CaSb2O4 (P4_2/mbc) was studied in r2SCAN meta-GGA, where its volume equals 18.7 Å³ per atom.

Within r2SCAN meta-GGA, Hf2InC MAX phase is found to have a volume of 17.6 Å³ per atom.

NaCdBS3 (Cc) was studied in r2SCAN meta-GGA, where its volume equals 20.8 Å³ per atom.

Ag2CuTaTe4 (P-42m) was studied in HSE06 hybrid DFT, where its volume equals 31.9 Å³ per atom.

Within r2SCAN meta-GGA, Sr8Zr2Ta19Fe14Co7Sn5Sb16S8 (Imm2) is found to have a volume of 19.3 Å³ per atom.

Within r2SCAN+rVV10, Ag2ZnGeTe4 (Pc) is found to have a volume of 30.0 Å³ per atom.

Li5Ag4GeSb2 (P3m1) was studied in r2SCAN meta-GGA, where its volume equals 17.4 Å³ per atom.

Within r2SCAN meta-GGA, KNa9(CN2)4(N3)2 (P4/mmm) is found to have a volume of 14.5 Å³ per atom.

Within HSE06 hybrid DFT, KNaCaSiS4 (Cc) is found to have a volume of 23.4 Å³ per atom.

Li2PtAg2 (R-3m) was studied in rev-vdW-DF2, where its volume equals 15.3 Å³ per atom.

Within vdW-DF-cx, Ge2Se3 (R-3m) is found to have a volume of 21.7 Å³ per atom.

NbMoCN (Pmm2) was studied in r2SCAN meta-GGA, where its volume equals 10.6 Å³ per atom.

CoSiSe (P2_1/c) was studied in r2SCAN+rVV10, where its volume equals 14.8 Å³ per atom.

Ru2NbIn (P4/mmm) was studied in r2SCAN+rVV10, where its volume equals 16.0 Å³ per atom.

SmHfZr4GeNbO16 (P222_1) was studied in r2SCAN meta-GGA, where its volume equals 11.5 Å³ per atom.

Pd3AuSb6Te2 (R-3) was studied in r2SCAN meta-GGA, where its volume equals 24.0 Å³ per atom.

Mg2ZnAs2 (Fdd2) was studied in r2SCAN+rVV10, where its volume equals 20.9 Å³ per atom.

Ge3SiO8 (P-4) was studied in r2SCAN meta-GGA, where its volume equals 15.6 Å³ per atom.

TiPtSi (Pnma) (no spin) was studied in HSE06 hybrid DFT, where its volume equals 14.6 Å³ per atom.

Within r2SCAN+rVV10, GeNbTe (P4/nmm) is found to have a volume of 21.9 Å³ per atom.

RhSi4O8N2Br (P2_1/m) was studied in r2SCAN+rVV10, where its volume equals 15.9 Å³ per atom.

Within r2SCAN meta-GGA, wurtzite GaSb is found to have a volume of 28.8 Å³ per atom.

Within r2SCAN meta-GGA, KBa11Ru4H24O3F (Pm) is found to have a volume of 14.6 Å³ per atom.

Within DFT (PBEsol), SnC2 (Pa-3) is found to have a volume of 12.9 Å³ per atom.

Within r2SCAN+rVV10, ordered W0.875Mo0.125Se2 (P-6m2) is found to have a volume of 20.7 Å³ per atom.

YNb3O6 (P6_322) was studied in r2SCAN meta-GGA, where its volume equals 13.0 Å³ per atom.

Within r2SCAN meta-GGA, LiAgCdSnSe4 (I-4) is found to have a volume of 27.1 Å³ per atom.

Within HSEsol, RbMg3AuTe4 (R-3m) is found to have a volume of 34.5 Å³ per atom.

Ag2HgGeTe2S2 (C2) was studied in r2SCAN+rVV10, where its volume equals 26.4 Å³ per atom.

Ta3NbV6Ge2 (P3m1) was studied in r2SCAN meta-GGA, where its volume equals 14.9 Å³ per atom.

ScGaO3 (R-3) was studied in r2SCANh, where its volume equals 10.6 Å³ per atom.

Within r2SCAN meta-GGA, Ni3H2Se (P4/nmm) is found to have a volume of 10.3 Å³ per atom.